First-principles data

- low-density amorphous InGaZnO4 (4.75 g/cm³), Ga atom (bonded to 4 O at 1.82 to 1.89 Å), defect-free, melt-quenched sample 2: LAK on r2SCAN geometries (remark: such values missed their lab check; a learned potential made the glass) gallium-71 quadrupolar coupling C_Q 16.2 MHz